Relaxed structures from a DFT study of the aqueous cleavage of the Si-Sn bond of SiF3-SnH3 (a cluster model of SiGeSn) by water; 3 further explicit waters

They can include metastable forms and fragments. Learned potentials proposed many of the starting structures.

The products' complex (3 F, 11 H, 4 O, 1 Si and 1 Sn atoms, singlet), relaxed in B3LYP-D4 in a continuum of water:
20
pbc="F F F"
F -1.2 -3.104 2.221
Si -0.052 -2.341 1.423
F 1.292 -3.116 1.757
F -0.375 -2.602 -0.113
Sn 2.201 -0.104 -1.491
O 0.167 3.294 0.805
O -1.961 0.174 -1.547
O -1.477 1.018 0.958
O 0.09 -0.816 1.81
H 3.528 0.041 -2.563
H 2.475 -1.4 -0.409
H 0.785 -0.418 -2.404
H 2.01 1.35 -0.613
H -1.084 -0.026 -1.919
H -2.334 0.844 -2.141
H -0.554 -0.086 1.498
H -1.723 0.748 0.03
H -0.435 2.521 0.875
H -2.311 1.087 1.45
H 0.958 2.935 0.374
